{"formula": "transfer of one H atom from adsorbed cyclo[CH2CHCHCHCHCH] to the Rh(111) surface to leave adsorbed C6H6", "xc": "rev-vdW-DF2", "stretched C-H bond length in the TS geometry (bond breaking) [Å]": 1.51, "ν‡ (magnitude of the imaginary frequency, fixed slab) [cm^-1]": 865, "net Bader charge of the adsorbate at the transition state [e]": -0.09, "ZPE correction to Ea,fwd [eV]": -0.13}